According to hybrid DFT (HSE06), the (010) surface plane of Sr2ScBiO6 [No. 14] (11.6 Å thick film) has a theoretical energy gap of 2.78 eV.

At the hybrid DFT (HSE06) level, the (11-20) surface plane of Pd2CuIn [No. 156] (4.4 Å thick film) shows a theoretical energy gap of 0.00 eV.

According to TM, the (100) surface plane of Cu4Al [No. 11] (8.4 Å thick film) has a theoretical energy gap of 0.00 eV.

According to DFT (PBEsol), PtInGa [No. 216] has a theoretical energy gap of 0.00 eV.

According to HSEsol, LaY2Mn4Sn4 [No. 71] has a theoretical energy gap of 0.00 eV.

According to hybrid DFT (HSE06), the (100) surface plane of TiMo2Al2 [No. 127] (13.5 Å thick film) has a theoretical energy gap of 0.00 eV.

At the hybrid DFT (HSE06) level, the (11-20) surface of CdInSbS [R3m] (11.0 Å film) shows a theoretical energy gap of 1.48 eV.

According to hybrid DFT (HSE06), the (010) surface plane of YAsSe [No. 62] (9.6 Å thick film) has a theoretical energy gap of 0.00 eV.

At the HSEsol level, Sr4Al2Ge2BiAs [No. 6] shows a theoretical energy gap of 0.00 eV.

According to hybrid DFT (HSE06), the (110) surface plane of Y4AgAl3 [No. 123] (10.0 Å thick film) has a theoretical energy gap of 0.00 eV.

According to rVV10, CdHgTe2 [No. 14] has a theoretical energy gap of 0.52 eV.

According to hybrid DFT (HSE06), CaIr2O6 [No. 162] has a theoretical energy gap of 0.00 eV.

According to DFT (r2SCAN), the (010) surface plane of Sc2V2O7 [No. 12] (4.4 Å thick film) (remark: doubtful: the cells may differ in a second way, such as a distortion that only some of them made, so their differences needn't come from the stated change) has a theoretical energy gap of 0.17 eV.

According to BEEF-vdW, the (10-10) surface of CaHgSn [P63mc] (16.6 Å film) has a theoretical energy gap of 0.00 eV.

At the hybrid DFT (HSE06) level, Ag2Fe2Rh8Al3Ga [I4/mmm] shows a theoretical energy gap of 0.00 eV.

According to hybrid DFT (HSE06), the (101) surface of RhPt4Al5 [P4/m] (11.3 Å film) has a theoretical energy gap of 0.00 eV.

At the optPBE-vdW level, Ga5NPAs3 [No. 44] (remark: doubtful: the gap is so narrow that the bands may be crossed or inverted) shows a theoretical energy gap of 0.09 eV.

At the DFT (r2SCAN) level, the (110) surface plane of MgRuIrGe [No. 216] (4.3 Å thick film) shows a theoretical energy gap of 0.00 eV.

At the hybrid DFT (HSE06) level, IrPt2Al4 [No. 12] shows a theoretical energy gap of 0.00 eV.

According to PBEsol+DMFT, a (110)-oriented slab of NaBa2RuO6 (roughly 12 Å in thickness, outermost O sites occupied by C) has a theoretical energy gap of 0.00 eV.

According to r²SCAN-L, Sb2AsS2 [No. 12] has a theoretical energy gap of 0.33 eV.

According to HSE12, Zr4PtSi [No. 124] has a theoretical energy gap of 0.00 eV.

According to hybrid DFT (HSE06), the (110) surface plane of MgY2Ag [No. 123] (10.4 Å thick film) has a theoretical energy gap of 0.00 eV.

According to HSE12s, Ti4NbGe3 [No. 140] has a theoretical energy gap of 0.00 eV.

At the hybrid DFT (HSE06) level, the (110) surface plane of Zr4N [No. 64] (8.4 Å thick film) shows a theoretical energy gap of 0.00 eV.

At the hybrid DFT (HSE06) level, the (010) surface of Cu2CdGeSTe3 [Cm] (12.7 Å film) shows a theoretical energy gap of 1.25 eV.

According to MS0, a two-dimensional (2D) nanosheet of InGeS3 [No. 162] (1 ML) has a theoretical energy gap of 2.35 eV.

According to HSEsol, K3F2Br [Immm] has a theoretical energy gap of 5.74 eV.

According to HSE12s, the (10-10) surface of Mg2Ni3In [P63/mmc] (8.8 Å film) has a theoretical energy gap of 0.00 eV.

According to hybrid DFT (HSE06), the (001) surface plane of Nb2Ru [No. 139] (9.6 Å thick film) has a theoretical energy gap of 0.00 eV.

At the B3PW91 level, Ru3OsTe4Se4 [No. 12] (remark: doubtful) shows a theoretical energy gap of 0.93 eV.

According to DFT (PBEsol), HfTiNb4Ga6 [C2/m] has a theoretical energy gap of 0.00 eV.